Simulation summary

1. C$_{22}$H$_{18}$Cl$_2$N$_2$Pd in P$\bar{1}$, at 6 GPa: HSE06+D3(BJ) theoretical E$_g$ 3.46 eV
2. Rb$_2$SiH$_6$ in Fm$\bar{3}$m: HSE06 mean atomic volume 15.0 Å3/atom